First-principles data

Sn3Tl2Cl8 in No. 12 | r²SCAN+rVV10 | electric field gradient Vzz at Tl -5.00 ×10²¹ V/m² | ηQ(Tl) 0.65
FeAu2 in C2/m | r²SCAN | electric field gradient Vzz at Fe 4.08 ×10²¹ V/m² | ηQ(Fe) 0.01
AgTc2Ti3 in No. 123 | r²SCAN | electric field gradient Vzz at Tc 4.88 ×10²¹ V/m² | ηQ(Tc) 0.00 | absolute value of eQV_zz/h at the technetium nucleus 15.2 MHz | Tc NQR frequency ν_NQR (highest line) 2.54 MHz | electric field gradient Vzz at Ag -8.86 ×10²¹ V/m² | ηQ(Ag) 0.00
PdRuCr4 in No. 216 | r²SCAN | electric field gradient Vzz at Cr -5.92 ×10²¹ V/m² | ηQ(Cr) 0.00 | absolute value of eQV_zz/h at the chromium nucleus 21.5 MHz | Cr NQR frequency ν_NQR (highest line) 10.7 MHz | electric field gradient Vzz at Ru 0.00 ×10²¹ V/m² | electric field gradient Vzz at Pd 0.00 ×10²¹ V/m²